{"compound": "scission of the Si-N bond of Si(NH2)3-N(SiH3)2 (a Si3N4 model cluster) by NH2O⁻ in aqueous solution", "system": "3 additional explicit water molecules, 1 M etchant, associative mechanism", "method": "r2SCAN-D4/SMD//B3LYP-D4", "remark": "this method missed its lab check; the change with temperature is unreliable; ωB97M-V's Si-N barriers are far below those from measured etch rates", "log10(k_Eyring/s⁻¹) per bond at 80 °C with 1 mol/L etchant": -2.1}
{"compound": "the aqueous cleavage of the Si-O bond of Si(OH)2(O⁻)-OSiH3 (a cluster model of SiO2 in an alkali) by water (helped by H3PO4)", "system": "3 further explicit waters, etchant at 1 mol/L, associative path", "method": "PBE0-D3(BJ)/SMD//B3LYP-D4", "remark": "this method missed its lab check; the change with temperature is unreliable", "log10(k_Eyring/s⁻¹) per bond at 80 °C with 1 mol/L etchant": 3.1, "log10(k_Eyring/s⁻¹) per bond at 160 °C with 1 mol/L etchant": 4.9}
{"compound": "wet chemical oxidation of the Si-Ge bond in SiGe (cluster model Si(GeH3)3-GeH3) by aqueous H2O2", "system": "extra explicit H2O: 3, etchant: 1 mol/L, reaction type: multistep oxidation", "method": "r2SCAN-D4/SMD//B3LYP-D4", "remark": "this method missed its lab check; the change with temperature is unreliable; ωB97M-V's barriers for Ge and SiGe are far above those from measured etch rates", "log10(k_Eyring/s⁻¹) per bond at 80 °C with 1 mol/L etchant": -3.7}
{"compound": "bond-cleaving attack of HF, accompanied by AcOH, on the Si–N bond of the Si3N4 cluster model Si(NH2)3-NH2 in water", "system": "1 M pre-complexed etchant, +3 explicit H2O, associative route", "method": "LC-ωPBE-D3(BJ)/SMD//B3LYP-D4", "remark": "this method missed its lab check; the change with temperature is unreliable; ωB97M-V's Si-N barriers are far below those from measured etch rates", "common logarithm of the transition-state theory (TST) rate per bond per second with 1 molar pre-associated etchant at 80 °C": 6.4}
{"compound": "aqueous oxidation of the Si-C bond of SiF3-CH3 (a cluster model of a low-k organosilicate) by HO2⁻", "system": "extra explicit H2O: 3, etchant: 1 mol/L, reaction type: multistep oxidation", "method": "LC-ωPBE-D3(BJ)/SMD//B3LYP-D4", "remark": "this method missed its lab check; the change with temperature is unreliable; B3LYP-D4 and ωB97M-V disagree, so the saddle may be misplaced", "log10(k_Eyring/s⁻¹) per bond at 80 °C with 1 mol/L etchant": -10.8}
{"compound": "aqueous cleavage of the Si-O bond of Si(OH)2-O in the ring Si(OH)2O(SiH2O)2 (a cluster model of strained SiO2) by acid hydrolysis with H3O⁺", "system": "3 additional explicit water molecules, 1 M etchant, associative mechanism", "method": "PBE0-D3(BJ)/SMD//B3LYP-D4", "remark": "this method missed its lab check; the change with temperature is unreliable; probably too high, as the hydronium must stay beside the bond", "log10(k_Eyring/s⁻¹) per bond at 80 °C with 1 mol/L etchant": -2.8, "log10(k_Eyring/s⁻¹) per bond at 160 °C with 1 mol/L etchant": -1.7}
{"compound": "the aqueous cleavage of the Ge-H bond of Ge(SiH3)2F-H (a cluster model of SiGe) by water", "system": "3 further explicit waters, in pure water, associative path", "method": "LC-ωPBE-D3(BJ)/SMD//B3LYP-D4", "remark": "this method missed its lab check; the change with temperature is unreliable; ωB97M-V's barriers for Ge and SiGe are far above those from measured etch rates", "base-10 logarithm of the per-bond Eyring rate (s⁻¹) in neat water at 80 °C": -8.4, "base-10 logarithm of the per-bond Eyring rate (s⁻¹) in neat water at 160 °C": -6.0}
{"compound": "the aqueous cleavage of the Si-Si bond of Si(SiH3)(OH)2-SiH3 (a cluster model of silicon) by NH3", "system": "3 further explicit waters, etchant at 1 mol/L, associative path", "method": "DLPNO-CCSD(T)/CBS//B3LYP-D4 plus ωB97M-V/SMD solvation", "remark": "this method missed its lab check; the change with temperature is unreliable", "log10(k_Eyring/s⁻¹) per bond at 80 °C with 1 mol/L etchant": -3.7}
{"compound": "In-P bond breaking by HF(aq) in InP modeled as an In(OH)2(H2O)-PH2 cluster", "system": "no further explicit waters, etchant at 1 mol/L, a path on which the metal first binds the new group", "method": "PBE0-D3(BJ)/SMD//B3LYP-D4", "remark": "this method missed its lab check; the change with temperature is unreliable; the metal has fewer neighbors than in many solids, so may react far more easily than its film; the metal may hold too few waters; ωB97M-V's barriers on metals are below measured ones", "log10(k_Eyring/s⁻¹) per bond at 80 °C with 1 mol/L etchant": -1.3}
{"compound": "aqueous oxidation of the Si-Si bond of SiH(OSiH3)(SiH3)-SiH3 (a cluster model of silicon's native oxide) by peracetic acid", "system": "extra explicit H2O: 3, etchant: 1 mol/L, reaction type: multistep oxidation", "method": "LC-ωPBE-D3(BJ)/SMD//B3LYP-D4", "remark": "this method missed its lab check; the change with temperature is unreliable", "log10(k_Eyring/s⁻¹) per bond at 80 °C with 1 mol/L etchant": -4.3}
{"compound": "hydrolysis of the Si–N bond in the silicon nitride cluster model Si(NH2)2F-NH2 by water in aqueous solution", "system": "neat H₂O, associative path, 3 added explicit H₂O", "method": "r2SCAN-D4/SMD//B3LYP-D4", "remark": "this method missed its lab check; the change with temperature is unreliable; ωB97M-V's Si-N barriers are far below those from measured etch rates", "base-10 logarithm of the per-bond Eyring rate (s⁻¹) in neat water at 80 °C": 5.0, "base-10 logarithm of the per-bond Eyring rate (s⁻¹) in neat water at 160 °C": 4.5}
{"compound": "the aqueous cleavage of the Si-O bond of Si(OSiH3)3-OH (a cluster model of SiO2) by H3PO4 with H3O⁺", "system": "3 further explicit waters, etchant at 1 mol/L, its parts already together, associative path", "method": "LC-ωPBE-D3(BJ)/SMD//B3LYP-D4", "remark": "this method missed its lab check; the change with temperature is unreliable", "common logarithm of the transition-state theory (TST) rate per bond per second with 1 molar pre-associated etchant at 80 °C": 3.3, "common logarithm of the transition-state theory (TST) rate per bond per second with 1 molar pre-associated etchant at 160 °C": 3.1}
{"compound": "H3O⁺-assisted cleavage of the B–N bond by HF in water for the B(OH)2-NHSiH3 cluster model of SiBN", "system": "1 M pre-complexed etchant, +3 explicit H2O, associative route", "method": "PBE0-D3(BJ)/SMD//B3LYP-D4", "remark": "this method missed its lab check; the change with temperature is unreliable", "common logarithm of the transition-state theory (TST) rate per bond per second with 1 molar pre-associated etchant at 80 °C": 5.3}
{"compound": "acetic acid attack in water that cleaves the Ga–P bond of a Ga(OH)2(H2O)-PH2 cluster used to model GaP", "system": "extra explicit waters: 3, etchant: 1 M, path: new group binds to the metal first", "method": "PBE0-D3(BJ)/SMD//B3LYP-D4", "remark": "this method missed its lab check; the change with temperature is unreliable; the metal has fewer neighbors than in many solids, so may react far more easily than its film; the metal may hold too few waters; ωB97M-V's barriers on metals are below measured ones", "log10(k_Eyring/s⁻¹) per bond at 80 °C with 1 mol/L etchant": 3.9}
{"compound": "Si-N acid hydrolysis step in wet etching of H-rich nitride or polysilazane by aqueous H3O⁺ (cluster model SiH3-NHSiH3)", "system": "3 additional explicit water molecules, 1 M etchant, associative mechanism", "method": "PBE0-D3(BJ)/SMD//B3LYP-D4", "remark": "this method missed its lab check; the change with temperature is unreliable; rough, as its top isn't a saddle; ωB97M-V's Si-N barriers are far below those from measured etch rates", "log10(k_Eyring/s⁻¹) per bond at 80 °C with 1 mol/L etchant": 6.0, "log10(k_Eyring/s⁻¹) per bond at 160 °C with 1 mol/L etchant": 5.9}
{"compound": "F⁻-promoted hydrolytic cleavage of the Si–N bond of SiF3-NHSiH3 (a cluster representing silicon nitride) in water", "system": "3 additional explicit water molecules, 1 M etchant, associative mechanism", "method": "LC-ωPBE-D3(BJ)/SMD//B3LYP-D4", "remark": "this method missed its lab check; the change with temperature is unreliable; another path, with a much lower barrier, may be taken instead; ωB97M-V's Si-N barriers are far below those from measured etch rates", "log10(k_Eyring/s⁻¹) per bond at 80 °C with 1 mol/L etchant": 2.2}
{"compound": "the aqueous cleavage of the Ga-N bond of Ga(OH)2(H2O)-NHGa(OH)2(H2O) (a cluster model of GaN) by H3PO4", "system": "3 further explicit waters, etchant at 1 mol/L, a path on which the metal first binds the new group", "method": "ωB97M-V/C-PCM//B3LYP-D4", "remark": "this method missed its lab check; the change with temperature is unreliable; the metal has fewer neighbors than in many solids, so may react far more easily than its film; the metal may hold too few waters; ωB97M-V's barriers on metals are below measured ones; forms with a further bridge, which can be much lower, were left out", "log10(k_Eyring/s⁻¹) per bond at 80 °C with 1 mol/L etchant": 1.7, "log10(k_Eyring/s⁻¹) per bond at 160 °C with 1 mol/L etchant": 3.8}
{"compound": "aqueous-phase silicon–nitrogen bond scission by two HF in silicon nitride modeled as the SiF3-NHSiH3 cluster", "system": "1 M pre-complexed etchant, +3 explicit H2O, associative route", "method": "r2SCAN-D4/SMD//B3LYP-D4", "remark": "this method missed its lab check; the change with temperature is unreliable; rough, as its top isn't a saddle; ωB97M-V's Si-N barriers are far below those from measured etch rates", "common logarithm of the transition-state theory (TST) rate per bond per second with 1 molar pre-associated etchant at 80 °C": 6.9}
{"compound": "Ge-O bond breaking by H3PO4(aq) in GeO2 modeled as a GeCl3-OGeH3 cluster", "system": "3 additional explicit water molecules, 1 M etchant, associative mechanism", "method": "r2SCAN-D4/SMD//B3LYP-D4", "remark": "this method missed its lab check; the change with temperature is unreliable", "log10(k_Eyring/s⁻¹) per bond at 80 °C with 1 mol/L etchant": 2.9, "log10(k_Eyring/s⁻¹) per bond at 160 °C with 1 mol/L etchant": 2.7}
{"compound": "Si-N bond scission by aqueous H3PO4 in Si(NH2)2F-NHSiH3 (a model cluster for Si3N4)", "system": "2 additional explicit water molecules, 1 M etchant, associative mechanism", "method": "r2SCAN-D4/SMD//B3LYP-D4", "remark": "this method missed its lab check; the change with temperature is unreliable; probably overstates the barrier, as another protonated group would leave first; ωB97M-V's Si-N barriers are far below those from measured etch rates", "log10(k_Eyring/s⁻¹) per bond at 80 °C with 1 mol/L etchant": 9.6, "log10(k_Eyring/s⁻¹) per bond at 160 °C with 1 mol/L etchant": 9.9}
{"compound": "the aqueous cleavage of the P-O bond of PO(OH)2-OSi(OH)3 (a cluster model of phosphosilicate glass) by water (helped by H3PO4)", "system": "3 further explicit waters, etchant at 1 mol/L, associative path", "method": "ωB97M-V/C-PCM//B3LYP-D4", "remark": "this method missed its lab check; the change with temperature is unreliable", "log10(k_Eyring/s⁻¹) per bond at 80 °C with 1 mol/L etchant": -3.6, "log10(k_Eyring/s⁻¹) per bond at 160 °C with 1 mol/L etchant": -2.7}
{"compound": "Ge-O hydrolysis step in acidic wet etching of GeO2 (modeled by the GeCl2(OH)-OGeH3 cluster) with aqueous H3O⁺", "system": "3 additional explicit water molecules, 1 M etchant, associative mechanism", "method": "LC-ωPBE-D3(BJ)/SMD//B3LYP-D4", "remark": "this method missed its lab check; the change with temperature is unreliable", "log10(k_Eyring/s⁻¹) per bond at 80 °C with 1 mol/L etchant": 1.8, "log10(k_Eyring/s⁻¹) per bond at 160 °C with 1 mol/L etchant": 1.9}
{"compound": "aqueous cleavage of the P-O bond of [PH(O)2-OCH2CH3]⁻ by OH⁻", "system": "3 additional explicit water molecules, 1 M etchant, associative mechanism", "method": "LC-ωPBE-D3(BJ)/SMD//B3LYP-D4", "remark": "this method missed its lab check; the change with temperature is unreliable; continuum solvation is poor at so high a charge", "log10(k_Eyring/s⁻¹) per bond at 80 °C with 1 mol/L etchant": -7.3}
{"compound": "wet chemical oxidation of the Ge-Si bond in SiGe (cluster model Ge(SiH3)(OH)2-SiH3) by aqueous H2O2", "system": "extra explicit H2O: 4, etchant: 1 mol/L, reaction type: multistep oxidation", "method": "ωB97M-V/C-PCM//B3LYP-D4", "remark": "this method missed its lab check; the change with temperature is unreliable; ωB97M-V's barriers for Ge and SiGe are far above those from measured etch rates", "log10(k_Eyring/s⁻¹) per bond at 80 °C with 1 mol/L etchant": -2.7}